PBEsol on r2SCAN+rVV10 geometries predicts that a free-standing (112) film of 8 cation layers cut from tetragonal (P42/nmc) HfO2 (indexed on a 3.6 × 3.6 × 5.2 Å cell, with 1 × (O replaced by 2 Cl) on each face per 36 Å² cell) (remark: not checked against measurements) has an energy of the parent bulk crystal relative to the bulk monoclinic (P21/c) phase of 134.8 meV per cation.

r2SCAN on r2SCAN+rVV10 geometries gives an isolated slab with 6 metal-atom layers built from bulk ferroelectric Pca21 Hf₀.₅Zr₀.₅O₂ in the (001) orientation ([001] polar axis, alternating Hf/Zr cation planes, F⁻ adsorption on the positive face and F-for-O substitution on the negative face, 1 of each per 53 Å² (1×2) cell) (remark: not checked against measurements) an energy of the parent bulk crystal relative to the bulk monoclinic (P21/c) phase of 55.3 meV per cation and a vacuum level (VL) offset of the +P face with respect to the −P face of -0.10 eV.